Calculated properties

compound	symmetry	theory	remark	alloy formation enthalpy from the P4/mmm parent compounds Sr₂TiRuO₆ and Ca₂TiRuO₆ [meV per atom]
orthorhombic SrCaTiRuO₆	Pmmm, orthorhombic	r²SCAN+rVV10	doubtful: it includes the strain energy of another functional's geometry	0.871